Calculated properties

Q: What does PBEsol on HSE06 geometries give for Nb at the Hf position paired with a missing O atom in m-hafnium(IV) oxide (charge -2, spin 1/2, on the O site with 4 Hf at a mean 2.20 Å, about C1 symmetry, nucleus: Nb with 6 O at 2.08 to 2.36 Å, part of the defect and with the most spin) (remark: not checked against measurements)?
A: The quadrupole coupling eQVzz/h of ⁹³Nb is -32.4 MHz.